DFT results

compound & case & functional & vibrational zero-point component of Δ‡H on the singlet PES referenced to the separated reactants [kJ mol⁻¹] \\
\hline
gas-phase reaction Mo(cyclo[CH2CHCHCHCHCHCH])(CO)2 + Si(OH)2(OSiH3)2 → MoH(cyclo[CH2CHCHCHCHCHCH])(OSi(OH)(OSiH3)2)(CO)2 & second reactant: a molecular model of a geminal silanol; surface modeled: silica & ωB97X-D3(BJ) & -5.9 \\